Q: What does HSE03 give for CrRh$_{2}$Sn (space group I4/mmm)?
A: The DOS near E$_{F}$ (about ±0.4 eV) is 0.365 states/eV per atom and the highest spin moment of any atom is 3.506 μ_B.

Q: What does r2SCAN meta-GGA give for ScCuRhSi2 (space group F222)?
A: The DOS near E$_{F}$ (about ±0.4 eV) is 0.536 states/eV per atom, the Γ-point frequency of the computational cell's topmost phonon branch is 491.5 1/cm and the energy relative to the composition-weighted average of ScRh$_{2}$Si$_{2}$ and ScCu$_{2}$Si$_{2}$ in their I4/mmm forms is 45.66 meV/atom.

Task: estimate the HSE03 result for LaMn$_{2}$Ge$_{2}$N (space group Cmmm) (+2% (001) biaxial strain, out-of-plane dimension fixed).
Answer: DOS near E$_{F}$ (about ±0.4 eV) 0.415 states/eV per atom, highest spin moment of any atom 3.898 μ_B, strain-induced change in total energy 7.955 meV/atom and average in-plane normal stress (+ tensile, − compressive) 3.581 GPa

Q: What does DFT-LDA give for NbVAu$_{2}$ (space group P4/mmm)?
A: The DOS near E$_{F}$ (about ±0.4 eV) is 1.097 states/eV per atom.

Task: estimate the r2SCAN+SOC result for HfZr$_{4}$Cu (space group P4/mmm).
Answer: DOS near E$_{F}$ (about ±0.4 eV) 1.078 states/eV per atom

Q: What does v2-sregTM give for CoAl2Cu (space group P4/mmm)?
A: The DOS near E$_{F}$ (about ±0.4 eV) is 0.316 states/eV per atom, the spin polarisation near the Fermi level is 2.49 % and the highest spin moment of any atom is 0.672 μ_B.

Task: estimate the r2SCAN meta-GGA result for PdPt$_{2}$Cu (space group P4/mmm) (remark: doubtful).
Answer: DOS near E$_{F}$ (about ±0.4 eV) 0.873 states/eV per atom and energy relative to the composition-weighted average of Pd$_{3}$Cu and Pt$_{3}$Cu in their Pm$\bar{3}$m forms -0.813 meV/atom

Q: What does HSE06+D3(BJ) give for NiPt$_{2}$Se$_{6}$ (space group R$\bar{3}$)?
A: The DOS near E$_{F}$ (about ±0.4 eV) is 0.282 states/eV per atom, the Γ-point frequency of the computational cell's topmost phonon branch is 292.3 1/cm and the energy relative to the composition-weighted average of NiSe$_{2}$ and PtSe$_{2}$ in their P$\bar{3}$m1 forms is 13.42 meV/atom.

Q: What does r2SCAN meta-GGA give for ZrSc2Pt3Pd3In3 (space group Imm2)?
A: The DOS near E$_{F}$ (about ±0.4 eV) is 0.486 states/eV per atom.

Q: What does r2SCAN meta-GGA give for PdPt$_{3}$Ag$_{4}$ (space group C222)?
A: The DOS near E$_{F}$ (about ±0.4 eV) is 0.706 states/eV per atom, the Γ-point frequency of the computational cell's topmost phonon branch is 193.6 1/cm and the energy relative to the composition-weighted average of PdAg and PtAg in their I41/amd forms is -5.109 meV/atom.

Task: estimate the DFT (PBEsol) result for InAl$_{6}$Sb$_{3}$As$_{4}$ (space group C2/m).
Answer: DOS near E$_{F}$ (about ±0.4 eV) 0.365 states/eV per atom

Task: estimate the TM result for TiNbTa$_{4}$C$_{6}$ (space group C2/m).
Answer: DOS near E$_{F}$ (about ±0.4 eV) 0.311 states/eV per atom and energy relative to the composition-weighted average of TiTa$_{2}$C$_{3}$ and NbTa$_{2}$C$_{3}$ in their Immm forms -2.977 meV/atom